Computed values

Task: estimate the r²SCAN+D3(BJ) result for an isolated sheet of TaMnTe$_2$ (space group P2$_1$/c) (2-layer).
Answer: theoretical band gap 0.00 eV

Q: What does DFT-HSE06 give for BaNiO2 (space group P3121)?
A: The theoretical band gap is 2.51 eV.

Task: estimate the DFT-HSE06 result for the (10-10) surface of ZrTiN2 (space group P-3m1) (3.6 Å film).
Answer: theoretical band gap 0.00 eV

Q: What does DFT-HSE06 give for YInSnBr$_6$(11$\bar{2}$0) (space group P312) (11.1 Å thick)?
A: The theoretical band gap is 3.47 eV.

Task: estimate the r²SCAN+SOC result for the (100) surface of PuRu2Si2 (space group I4/mmm) (4.1 Å film).
Answer: theoretical band gap 0.00 eV

Q: What does MS0 give for TaMoO$_4$(110) (space group I4$_1$md) (4.9 Å thick)?
A: The theoretical band gap is 0.00 eV.

Q: What does HISS give for potassium monophosphide (space group P2$_1$2$_1$2$_1$)?
A: The theoretical band gap is 2.05 eV.

Task: estimate the DFT-HSE06 result for a slab model of the (110) surface of Fe$_5$O$_8$ (approximately 10 Å thick) (remark: doubtful).
Answer: theoretical band gap 0.80 eV